Calculated properties

compound, symmetry, functional, interband contribution to ε_2 at 3 eV, interband contribution to ε_2 at 5 eV
Fe₅Sn, "P3̄m1, no. 164", r2SCAN, 14, 6.4